Sn3Si4Ge7 in R3m, no. 160, (0001) biaxial strain, ε∥ = +1.5%, ε⊥ = 0 by PBE -> E_strain 4.653 meV per atom, average in-plane normal stress (+ tensile, − compressive) 2.028 GPa
ZrTi5N6 in C2/m, no. 12, +0.5% [100] uniaxial strain by PET-OMAD-S (machine-learned potential) -> E_strain 0.243 meV per atom, tension-positive uniaxial stress 1.597 GPa
B2AlP2As in P3m1, no. 156, +2.4% strain along the [0001] axis, no transverse cell relaxation by PBE+D3 -> E_strain 7.838 meV per atom, tension-positive uniaxial stress 6.747 GPa
Co2Al5 in C2/m, no. 12, (100) biaxial strain, ε = +2.4% by PET-OMAD-S (machine-learned potential) -> E_strain 10.60 meV per atom, average in-plane normal stress (+ tensile, − compressive) 4.955 GPa
Zn2In2S5, two-dimensional (2D) nanosheet, in-plane strain: +2%, biaxial by PET-OMat-S (machine-learned potential) -> E_strain 5.658 meV per atom, mean in-plane stress (σxx + σyy)/2 (negative in compression) 2.992 N/m
In4Al4As7Sb in Pm, -0.5% biaxial strain in the (001) plane by PBE -> E_strain 0.343 meV per atom, average in-plane normal stress (+ tensile, − compressive) -0.408 GPa
Na2Sb4O11 in R-3c, no. 167, (10-10) biaxial strain, ε = +1% by PBEsol -> E_strain 1.634 meV per atom, average in-plane normal stress (+ tensile, − compressive) 2.236 GPa
ScTiCu2 in P4/mmm, -2.4% biaxial strain in the (001) plane by MACE-MPA-0 (machine-learned potential) -> E_strain 6.949 meV per atom, average in-plane normal stress (+ tensile, − compressive) -2.719 GPa
Ba3Ti2SnO9 in Cmmm, no. 65, (001) biaxial strain, ε = -2% by rigid-ion Morse (force field) -> E_strain 8.688 meV per atom, average in-plane normal stress (+ tensile, − compressive) -5.459 GPa
zinc blende ZnSe, (111) biaxial strain, ε = +2% by PBE+D3(BJ) -> E_strain 6.466 meV per atom, average in-plane normal stress (+ tensile, − compressive) 2.436 GPa
TiWCN in P3m1, no. 156, -3% [0001] uniaxial strain by PET-OMat-S (machine-learned potential) -> E_strain 21.69 meV per atom, tension-positive uniaxial stress -22.71 GPa
Tl2SiF6 (thallium fluorosilicate) in Fm-3m, no. 225, (111) biaxial strain, ε = -1% by PET-OMAD-S (machine-learned potential) -> E_strain 0.309 meV per atom, average in-plane normal stress (+ tensile, − compressive) -0.298 GPa
alpha-germanium(II) selenide, (100) biaxial strain, ε = -1% by rVV10 -> E_strain 1.421 meV per atom, average in-plane normal stress (+ tensile, − compressive) -0.937 GPa
GaFeO3 in R-3, no. 148, -3% [1-100] uniaxial strain by PET-OMat-S (machine-learned potential) -> E_strain 7.347 meV per atom, tension-positive uniaxial stress -7.739 GPa
Cu2CdSnO4 in C2/m, +1.5% biaxial strain in the (001) plane by MACE-MPA-0 (machine-learned potential) -> E_strain 3.941 meV per atom, average in-plane normal stress (+ tensile, − compressive) 2.837 GPa
ScAlN2 in C2/m, -2% uniaxial strain along [001] by PET-OMat-S (machine-learned potential) -> E_strain 4.589 meV per atom, tension-positive uniaxial stress -7.362 GPa
TaWO5 in Amm2, +3% biaxial strain in the (100) plane by PBEsol (remark: doubtful) -> E_strain 40.73 meV per atom
Ga3AlN4 in Cm, +2% biaxial strain in the (001) plane, other dimensions held by PET-OMat-S (machine-learned potential) -> E_strain 11.61 meV per atom, average in-plane normal stress (+ tensile, − compressive) 7.777 GPa
MgCdTe2 in R3m, +1.5% biaxial strain in the (0001) plane, other dimensions held by PET-OMat-S (machine-learned potential) -> E_strain 4.046 meV per atom, average in-plane normal stress (+ tensile, − compressive) 1.167 GPa
Si3Ge2Sn in P3m1, no. 156, (0001) biaxial strain, ε∥ = +1%, ε⊥ = 0 by GFN1-xTB (tight binding) -> E_strain 2.396 meV per atom, average in-plane normal stress (+ tensile, − compressive) 1.544 GPa
2H-Si0.5Ge0.5, +1.2% [11-20] uniaxial strain by GFN1-xTB (tight binding) -> E_strain 1.095 meV per atom, tension-positive uniaxial stress 1.249 GPa
delafossite ScCuO2 in R-3m, no. 166, +2.25% shear deformation between [11-20] and [1-100] by PBEsol -> E_strain 1.433 meV per atom, shear stress 1.625 GPa
Cs2SiF6 (cesium silicofluoride) in Fm-3m, no. 225, +1% [111] uniaxial strain by PBEsol -> E_strain 0.143 meV per atom, tension-positive uniaxial stress 0.185 GPa
chalcopyrite cadmium germanium diarsenide, (001) biaxial strain, ε = -0.75% by LDA -> E_strain 0.752 meV per atom, average in-plane normal stress (+ tensile, − compressive) -0.666 GPa
CoAg2Cu2 in R3m, +1% biaxial strain in the (0001) plane by EAM (force field) -> E_strain 1.789 meV per atom, average in-plane normal stress (+ tensile, − compressive) 1.980 GPa
Pd5Hg in P3m1, no. 156, (11-20) biaxial strain, ε∥ = +1%, ε⊥ = 0 by SevenNet-0 (machine-learned potential) -> E_strain 3.039 meV per atom, average in-plane normal stress (+ tensile, − compressive) 2.862 GPa
GeSb2Se2Te2, two-dimensional (2D) nanosheet, +1% in-plane uniaxial strain perpendicular to the shortest lattice vector by rVV10 -> E_strain 0.503 meV per atom, in-plane uniaxial stress (+ tensile, − compressive) 0.746 N/m
TaSiC2 in P63mc, +3.6% biaxial strain in the (0001) plane by SevenNet-0 (machine-learned potential) (remark: doubtful: it relaxed to a cell whose proportions differ from the given one's by over 8%) -> E_strain 19.19 meV per atom, average in-plane normal stress (+ tensile, − compressive) 7.344 GPa
berndtite (stannic sulfide) in P-3m1, no. 164, +1% [1-100] uniaxial strain by PET-MAD-S 1.6+D3(BJ) (machine-learned potential) -> E_strain 0.857 meV per atom, tension-positive uniaxial stress 1.155 GPa
ordered Ga0.25In0.75N in P3m1, no. 156, +3.6% shear deformation between [11-20] and [0001] by PBE+SOC -> E_strain 2.860 meV per atom, shear stress 1.668 GPa
AlIn3As4 in P-43m, +4.5% shear strain between [110] and [001] by PBE -> E_strain 6.138 meV per atom, shear stress 1.605 GPa
LiLaIn6 in P4/mmm, no. 123, +3% [110] uniaxial strain by MACE-MPA-0 (machine-learned potential) -> E_strain 3.039 meV per atom, tension-positive uniaxial stress 1.229 GPa